Task: estimate the r²SCAN result for ZrTa2O7 (Cm).
Answer: ΔEf -3.25 eV atom⁻¹

Task: estimate the the RPA on the rivals' mixture (on r2SCAN's orbitals) result for Sc2Ge5 (No. 59).
Answer: energy relative to the competing phase assemblage in the random-phase approximation 49 meV atom⁻¹

Q: What does r²SCAN give for In3Al2N5 (No. 160)?
A: The ΔEf is -0.59 eV atom⁻¹.

Q: What does r2SCAN+rVV10 give for CoGaSe3 (No. 4)?
A: The total magnetic moment per atom is 0.00 μB per atom.

Q: What does r²SCAN give for the (110) surface of Ti5CrIn2 (I4/mcm)?
A: The γ_surf is 1.53 J m⁻².

Task: estimate the r²SCAN result for YMnC2 (No. 63).
Answer: site magnetic moment (max.) 1.95 Bohr magnetons, Js 0.45 T, absolute DOS spin polarization at EF 30 % and E(lowest non-FM order) − E(FM) 20 meV per magnetic atom

Task: estimate the r²SCAN result for a (110)-oriented surface of Nb2Mo2Mn8InAlSn2 (No. 123).
Answer: γ_surf 1.52 J m⁻²

Task: estimate the r²SCAN result for the (10-1) surface of W3MnCo4B4 (Pm).
Answer: γ_surf 3.55 J m⁻²

Task: estimate the r²SCAN result for a (11-20)-oriented surface of Ba6MgF14 (No. 148).
Answer: γ_surf 0.39 J m⁻²

Task: estimate the r2SCAN+U result for calcite-type cobalt carbonate.
Answer: calculated electronic band gap 3.23 eV

Q: What does r2SCAN+rVV10 give for Sn2MoTe5 (P-1)?
A: The ΔEf is -0.10 eV atom⁻¹.

Task: estimate the r²SCAN result for Al2W3N6 (No. 8).
Answer: density ρ 10.67 g/cm^3 and atomization energy per atom 6.39 eV atom⁻¹

Q: What does r2SCAN+rVV10 give for NbMoO5F (No. 6)?
A: The bulk modulus is 61 GPa.

Q: What does r²SCAN give for Ti2MoFe4Sn (No. 123)?
A: The volume is 14.0 Å^3/atom.

Q: What does r2SCAN+rVV10 give for a (20-21)-oriented surface of Sc4Zr5S9 (No. 187)?
A: The γ_surf is 1.55 J m⁻².

Task: estimate the r2SCAN+rVV10 result for Ga2TiS5 (No. 156).
Answer: ΔEf -1.02 eV atom⁻¹